DFT results

Rb2 S2 Se1 Ti1 in Cmcm by r2SCAN+rVV10 => effective hole mass along the crystallographic c axis 0.38 m_e, hole effective mass along [010] 0.96 m_e, mh* along a 16 m_e
Cs1 O8 P2 Ta1 in C2/m by r2SCAN => magnitude of CQ(Ta) 467 MHz, highest Ta NQR frequency 92.7 MHz, electric field gradient Vzz at P -5.50 ×10²¹ V/m², quadrupole asymmetry parameter for phosphorus 0.12
Co5 Ga3 in Cmmm by r2SCAN => modulus of rigidity 90.0 GPa, Young's modulus 234 GPa, Poisson's ratio ν 0.30, density 9.03 g/cm³, bulk modulus under hydrostatic loading 192 GPa, AU 1.1
β-thorium disilicide by r2SCAN => N(EF) including spin-orbit coupling 0.44 per eV per atom
Fe1 Li1 O8 Se2 in C2/m by r2SCAN+U => K0 43 GPa
Mg2Zn5Ga3 in Ibam by r2SCAN => spectral reflectance R(λ) at 450 nm 68 %, spectral reflectance R(λ) at 550 nm 68 %, spectral reflectance R(λ) at 633 nm 70 %, spectral reflectance R(λ) at 650 nm 70 %
Co2Sb3 in R-3c by r2SCAN => Co 3d PDOS at EF (states/eV/Co atom) 0.77, Sb 5s PDOS at EF (states/eV/Sb atom) 0.041, Sb 5p PDOS at EF (states/eV/Sb atom) 0.31
Ba3 Na4 P4 in Immm by r2SCAN+rVV10 => formation energy per atom -0.91 eV per atom
Al1 Cu1 P2 Se6 in R3 by r2SCAN+rVV10 => 3d orbital population per Cu atom (occupied states) 9.8, DOS-weighted average of E − E_VBM over occupied Cu 3d states -1.45 eV, 3p orbital population per Al atom (occupied states) 1.8, 3p orbital population per P atom (occupied states) 3.0, 4p orbital population per Se atom (occupied states) 4.4, DOS-weighted average of E − E_VBM over occupied Se 4p states -2.75 eV
Ag1 F6 Ga1 K2 in Fm-3m by r2SCAN => n-type DOS effective mass 0.50 m_e, effective DOS Nc (T = 300 K) 8.8e+18 cm^-3, energy separation to the next conduction band 4.46 eV, hole effective mass 2.9 m_e, hole density-of-states effective mass 13 m_e, 300 K effective density of valence-band states NV 1.2e+21 cm^-3
Au2 Mn1 in Cmcm by r2SCAN => 3d orbital population per Mn atom (occupied states) 5.5, centroid of the occupied Mn 3d PDOS (EF = 0) -3.53 eV, 5d orbital population per Au atom (occupied states) 9.7, centroid of the occupied Au 5d PDOS (EF = 0) -4.88 eV
Cs1 F6 Mg1 Pd1 in Imma by r2SCAN shifted to the HSE06 gap => refractive index na at 589 nm 1.62, refractive index for 589 nm light polarised parallel to the b-axis 1.93, c-axis refractive index at 589 nm 1.60